Simulation summary

Calculations on a magnesium-for-tantalum substitution in Ta₂C (space group P-3m1) (chemical-potential range limited by precipitation of the pure elements or by vacancies forming spontaneously, without other compounds as competing phases) with PBEsol on r2SCAN geometries (remark: not checked against measurements) yield a solution energy (Ta-rich, Mg from bulk Mg) of 2.51 eV and a solution energy (C-rich, Mg from bulk Mg) of 1.51 eV. Calculations on the gas-phase dissociative electron attachment e⁻ + Fe(iPr-amd)2 → Fe(iPr-amd) + iPr-amd⁻ (iPr-amd: N,N'-diisopropylacetamidinato) with r2SCAN-D4//ωB97X-D3(BJ) (remark: not checked against measurements; a ground state's spin is unsure) yield a thermochemical threshold energy at 0 K of 2.36 eV. Calculations on a carbon-for-bismuth substitution in BiSbTe₃ (space group P2/m) (ordered alloy) with HSE06 (remark: this method missed its lab check) yield a highest stable charge of 1 e. Calculations on a platinum–germanium defect pair (Pt_Si–Ge_Si) in diamond cubic Si (space group Fd-3m) (M_tot = 0 μ_B at q = +2, M_tot = 1 μ_B at q = +1) with HSE06 (remark: the pair isn't bound at some charges; from an extrapolated curve; such barriers missed their lab check, and real ones can be far lower) yield a classical capture barrier from the configuration-coordinate curves (electron capture at charge +2) of 1.61 eV. With transition-state theory on HSE06-D3(BJ)//r2SCAN+rVV10, we obtain for the reaction O-H* + Ti(C5Me5)(OMe)3 → O-Ti(C5Me5)(OMe)2* + MeOH (first ligand exchange) on OH-terminated α-cristobalite SiO₂(101) with 4.9 OH nm⁻² as single silanols (calculated in a cell of 1.63 square nanometers) (remark: r2SCAN+rVV10 missed its lab check on barriers) a log10 of the rate constant of crossing the barrier in s⁻¹ (from the adsorbed state, 100 °C) of 8.7, a log10 of the rate constant of crossing the barrier in s⁻¹ (from the adsorbed state, 200 °C) of 9.6, a log10 of the rate constant of crossing the barrier in s⁻¹ (from the adsorbed state, 300 °C) of 10.1 and a log10 of the rate constant of crossing the barrier in s⁻¹ (from the adsorbed state, 400 °C) of 10.5. Calculations on an O atom (bonded to 2 In and 1 Zn; 3.25 Å from the defect) at an O vacancy holding two H (charge 0; as two H on metals; the missing O was bonded to 3 In and 1 Zn; nearest metals In at 1.7 Å, Zn at 2.3 Å, In at 2.4 Å, In at 2.7 Å and In at 3.6 Å) in amorphous In-Zn oxide (In:Zn = 1:3) with r2SCAN (remark: such values missed their lab check; a learned potential made the glass) yield a quadrupole coupling C_Q of ¹⁷O of 4.83 MHz and a field-gradient asymmetry η of 0.19. Calculations on the aqueous cleavage of the In-P bond of In(OH)2(H2O)-PH2 (a cluster model of InP) by water (no further explicit waters, etchant at 1 mol/L, hydrolysis) with r2SCAN-D4/SMD//B3LYP-D4 (remark: this method missed its lab check; the change with temperature is unreliable; the metal has fewer neighbors than in many solids, so may react far more easily than its film; the metal may hold too few waters; ωB97M-V's barriers on metals are below measured ones) yield a log10 of the Eyring rate per bond in s⁻¹ (80 °C, in pure water) of -0.7 and a log10 of the Eyring rate per bond in s⁻¹ (160 °C, in pure water) of 0.8. With r2SCAN on HSE06 geometries, we obtain for a gold interstitial defect in alpha-Al₂O₃ (charge 0, spin 1/2, about C1 symmetry, nucleus: O with 4 Al at 1.84 to 2.10 Å, 2.68 Å from the atom with the most spin) (remark: this charge is never the stable one) a quadrupole coupling eQVzz/h of ¹⁷O of 2.06 MHz and a net spin on the atom (in its Voronoi cell) of 0.029 electrons. Calculations on an O atom (neighbours Ga at 1.79 Å (which has 4 O), Ga at 1.84 Å (4 O), In at 2.23 Å (6 O)) in amorphous InGaZnO4 (cooled at 3 K/ps) (defect-free, quenched sample 5, 1 eV broadening, energy scale calibrated to ZnO's measured peak) with r2SCAN with half a core hole (remark: not checked against measurements; a learned potential made the glass) yield a peak cross-section of the O K-edge absorption (1st of 3 peaks) of 0.81 Mb, a peak cross-section of the O K-edge absorption (2nd of 3 peaks) of 1.05 Mb and a peak cross-section of the O K-edge absorption (3rd of 3 peaks) of 0.44 Mb. With DD-PBE0 on HSE06 geometries, we obtain for a zirconium–titanium defect pair (Zr_Hf–Ti_Hf) in HfO₂ (space group Pca2₁) (charge +1, spin 1/2, about C1 symmetry, nucleus: Zr with 7 O at 2.01 to 2.51 Å, part of the defect, 4.68 Å from the atom with the most spin) (remark: hardly checked against measurements for such a metal; a lower, rearranged state exists; the electron may be partly the host's own; the isotropic part lacks core polarization) an axial ⁹¹Zr hyperfine coupling b (A∥ = a + 2b) of -1.42 MHz. With RPBE on rescaled r2SCAN geometries, we obtain for a freestanding 1.42-nm-thick (100)-oriented thin film of AlMo₃ (space group Pm-3n) (11 atomic layers thick, with two Al/Mo-terminated surfaces) (remark: this method missed its lab check on elements' work functions) a work function of 4.48 eV. Calculations on the surface reaction between Zn(C₂H₅)* and WOF₄* giving Zn(C₂H₅)F* and WOF₃* on tungsten (110) with rev-vdW-DF2 (remark: this method puts whole depositions too far uphill; an adsorbate has partly split) yield a reaction energy (each species adsorbed separately) of -0.59 eV. With r2SCAN, we obtain for N on O's site next to Sc on Hf's site in HfZrO4 (space group Pc) (an ordered alloy, in its lowest form at each charge) (remark: not checked against measurements) a relaxation volume (charge 0) of 4.5 Å³, a slope of the formation energy with tensile biaxial strain in the (001) plane (charge 0) of -23 meV/% and a slope of the formation energy with tensile strain under uniaxial stress along [100] (charge 0) of 57 meV/%. With DD-r2SCAN, we obtain for a copper-for-zirconium substitution in baddeleyite (ZrO₂) (M_tot = 0 μ_B at q = -1, M_tot = 1 μ_B at q = -2) (remark: the spin is unsure; the host also self-traps holes; such values missed their lab check) a vertical emission energy if radiative (hole capture at charge -2) of 0.54 eV and a vertical photoionization energy (hole release from charge -1) of 2.86 eV. Calculations on Mo–O bond cleavage in MoO₂(OH)-OMoO₂OH (a cluster model of MoO₃) by HF₂⁻ in aqueous solution (4 additional explicit water molecules, 1 M etchant, pathway in which the metal first binds the incoming group) with ωB97M-V/SMD//B3LYP-D4 (remark: this method missed its lab check; includes the metal's uptake of water; the metal may hold too few waters; forms with a further bridge, which can be much lower, were left out) yield an electronic energy of the third intermediate relative to the separated reactants (with the bond whole and a new group other than water on the metal) of -120.8 kJ/mol, an electronic energy of the fourth transition state relative to the separated reactants (Mo-O breaks) of -98.3 kJ/mol and an electronic energy of the product complex relative to the separated reactants of -121.5 kJ/mol. With r2SCAN molecular dynamics, we obtain for one impact of a neutral 25 eV Cl atom on clean Mo(110) (at normal incidence, aiming point 0.1 Å from the highest Mo atom, line of incidence 0.10 Å from surface Mo and 1.47 Å from Mo at a depth of 2.1 Å, substrate at 0 K, depths relative to the highest substrate atom, positive into the substrate) (remark: one trajectory, not a mean) a kinetic energy of the slab (at 38.1 fs) of 13.12 eV, a kinetic energy of the slab (at 79.6 fs) of 7.18 eV and a kinetic energy of the slab (at 376.3 fs) of 5.15 eV. Calculations on interstitial helium (Heᵢ) diffusion in zinc-blende GaAs (path: the lowest for long-range travel, charge 0) with r2SCAN (remark: this method missed its lab check) yield a migration volume (positive if pressure raises the barrier) of 2.8 Å³, a slope of the migration barrier with tensile biaxial strain in the (001) plane of -15 meV/%, a slope of the migration barrier with tensile strain under uniaxial stress along [110] (minimum over orientations) of -24 meV/% and a slope of the migration barrier with tensile strain under uniaxial stress along [110] (maximum over orientations) of 10 meV/%. With PBEsol, we obtain for the band of the Hf-Si stretch of Si bonded to three Ge and Hf (mixed with the motion of the slab's own bonds; one mode per cell) at the reacting site after the step Si-H* + HfCl4 → Si-HfCl3* + HCl on H-passivated Si₀.₅Ge₀.₅(100)-2×1 surface with one H atom per dimer atom (cell covering 1.2 square nanometres) (remark: not checked against measurements; one random arrangement of the alloy; the product may have lower forms; less sure, as it couples to atoms that were held) an infrared intensity (per cell, field normal to the surface) of 14 km/mol. Calculations on a silicon–calcium defect pair (Si_Al–Ca_Al) in 2H-AlN (charge 0, atom: Si with 4 N at 1.71 to 1.79 Å, part of the defect) with r2SCAN ΔSCF (remark: such values missed their lab check; the frozen core may make Si's shifts 10 to 20% too large) yield a core-level Si 2p binding-energy shift (relative to Si on Al's site at charge +1) of -0.69 eV, an initial-state part of the Si 2p shift (relative to Si on Al's site at charge +1) of -0.70 eV and a final-state (screening) part of the Si 2p shift (relative to Si on Al's site at charge +1) of 0.01 eV. With one-shot HSE06 on r2SCAN+rVV10 orbitals and geometries, we obtain for a free-standing (100) film of 6 cation layers cut from polar orthorhombic (Pca21) HfO2 (polar axis c, 1×2 cell, bare, doped with 2 Sc for Hf and 1 O vacancy per 51 Å² cell, dopants in the second cation layer) (remark: the same calculation in r2SCAN+rVV10 missed its lab check; the doped film is only metastable with the dopants in the middle; includes a rearrangement of a face with the dopants in the middle) a segregation energy from the film's middle (negative if favorable) of -0.119 eV per Sc. Calculations on osmium diffusion by exchange with a vacancy in Nb₄N₃ (space group I4/mmm) (occupying the Nb lattice site, associated with a missing Nb atom) with RPBE on r2SCAN geometries (remark: not checked against measurements; activation energies built on it missed their lab check) yield a migration barrier (within the (001) plane) of 3.12 eV, a upper bound on the migration barrier (in all three dimensions) of 3.83 eV and a top of the highest hop in which the guest moves (above the lowest guest-vacancy pair) of 2.63 eV. Calculations on a niobium-for-strontium substitution in cubic TiSrO₃ (space group Pm-3m) with DD-RSH-CAM yield a distance from the Nb atom to its nearest neighbour, O (charge +3) of 1.93 Å, a displacement of the Nb atom from the lattice site (charge +3) of 0.62 Å, a distance from the Nb atom to its nearest neighbour, O (charge +2) of 1.99 Å, a displacement of the Nb atom from the lattice site (charge +2) of 0.86 Å, a distance from the Nb atom to its nearest neighbour, O (charge +1) of 2.07 Å and a displacement of the Nb atom from the lattice site (charge +1) of 0.84 Å. With rev-vdW-DF2, we obtain for the reaction 1/2 [Cu(iPr-amd)]2(g) + 1/2 Al(C2H5)3(g) → Cu(s) + 1/2 Al(iPr-amd)(C2H5)2(g) + 1/2 HiPr-amd(g) + 1/2 C2H4(g) (HiPr-amd: N,N'-diisopropylacetamidine, iPr-amd: N,N'-diisopropylacetamidinate) (remark: this method missed its lab check, putting depositions too far uphill) an electronic reaction energy of -0.95 eV, a reaction free energy with each gas at 1 bar (200 °C) of -1.38 eV, a reaction free energy with each gas at 1 bar (300 °C) of -1.46 eV and a reaction free energy with each gas at 1 bar (400 °C) of -1.55 eV. With HSE06 on r2SCAN geometries, we obtain for an O atom (bonded to 2 In and 2 Zn; 3.42 Å from the defect) at an O vacancy holding two H (charge +2; as one H on metal and a hydroxyl; the missing O was bonded to 1 In and 2 Zn; nearest metals Zn at 1.7 Å, In at 2.1 Å, Zn at 2.5 Å, In at 3.4 Å and In at 3.5 Å) in amorphous indium zinc oxide with an atomic In:Zn ratio of 2:1 (remark: such values missed their lab check; a learned potential made the glass; the sign means little, as η is near 1) a quadrupole coupling C_Q of ¹⁷O of 3.40 MHz.